| Compound | Symmetry | Theory | Fermi-level density of states [per eV per atom] |
|---|---|---|---|
| Ti4BiN | Cmcm | r2SCAN | 0.38 |
| CrPdAl2 | P4/mmm | r2SCAN | 0.28 |
| triclinic C16H22Fe3N2O20P4 | P-1 | r2SCAN+rVV10 | 0.15 |
| monoclinic Zn3V4Nb2C3 | C2/c | r2SCAN | 0.41 |
| monoclinic Fe19Th5P12 | C2/m | r2SCAN | 0.41 |
| orthorhombic RhYbB4 | Pbam | r2SCAN | 0.43 |
| orthorhombic AgNiY2 | Amm2 | r2SCAN | 0.59 |
| rhombohedral AlZn16Sc2 | R3m | r2SCAN | 0.20 |